Simulation summary

triclinic Mg₃Zn₄CdS₂Se₂Te₄ (P1) by PBEsol -> mixing enthalpy with respect to P-4 Zn₂Cd₂SSeTe₂ and P-4 Mg₂Zn₂SSeTe₂ -0.148 meV per atom, harmonic average of the effective mass of holes over crystal directions 0.357 m_e